Calculated properties

| compound | case | method | remark | result |
|---|---|---|---|---|
| Si$_{0.5}$Ge$_{0.5}$(100) with every Si–Ge dimer saturated by OH (on Si) and H (on Ge), adjacent dimers in a row oppositely oriented | O atom (in C5H13AlO; bonded to C and Al, and to Si of the surface) of reacted AlMe2(OiPr) (turned into C5H14AlO2 (with OH from the slab, on Si)), coverage 0.82 × 10¹⁴ cm⁻² | r²SCAN+rVV10 | one random arrangement of the alloy; other products may be lower | bond length O-C 1.50 Å; bond length O-Al 1.98 Å; bond length O-Si (to the surface) 1.73 Å; height above the adsorbate-free surface's top heavy atom 0.2 Å |
| clean, symmetrically dimerized (2×1) diamond(100) surface | O atom (bonded to C, and to C of the surface) of intact adsorbed acetic acid, coverage 0.99 × 10¹⁴ cm⁻² | r²SCAN+rVV10 | a lower magnetic state wasn't used; at best metastable, as a reacted form is lower | bond length O-C 1.49 Å; bond length O-C (to the surface) 1.43 Å; height above the adsorbate-free surface's top heavy atom 1.6 Å |
| β-Si$_3$N$_4$(0001) slab terminated by 6.0 NH$_2$ and 6.0 NH per square nanometer of surface | O atom (bonded to C and Ti; accepting an H bond from N; one of 4 alike) of intact adsorbed Ti(OMe)4, coverage 0.67 × 10¹⁴ cm⁻² | r²SCAN+rVV10 | - | bond length O-C 1.41 Å; bond length O-Ti 1.87 Å; hydrogen-bond length from H to its acceptor (accepted from N) 2.01 Å; height above the adsorbate-free surface's top heavy atom 1.6 Å |
| uncovered (0001) face of titanium | O atom (in CO; bonded to C, and to 3 Ti of the surface) of the adsorbed product of the step CoCp(CO)2 → Co(C5H5)(CO)* + CO*, coverage 0.84 × 10¹⁴ cm⁻² | r²SCAN+rVV10 | the product may have lower forms | bond length O-C 1.37 Å; shortest bond length O-Ti (to the surface) 2.07 Å; longest bond length O-Ti (to the surface) 2.13 Å; height above the adsorbate-free surface's top heavy atom 1.2 Å |